DFT-r2SCAN predicts that Y2Mg2O5 (space group No. 11) has an E_form of -3.40 eV per atom. r2SCAN+rVV10 predicts that Sr2PdPt (space group No. 38) has an E_form of -0.71 eV per atom.